Calculated properties

| compound | symmetry | method | atomic volume [Å³/atom] |
|---|---|---|---|
| orthorhombic Pd3Pt5Ag | Imm2 | PBEsol | 15.0 |